Q: What does rVV10 give for MgVBr4 (magnesium vanadium bromide) (P2/m)?
A: The average volume per atom is 26.3 Å3/atom.

Q: What does HSE12+SOC give for Ti2Mo2CN3 (Imm2)?
A: The calculated E_gap is 0.00 eV.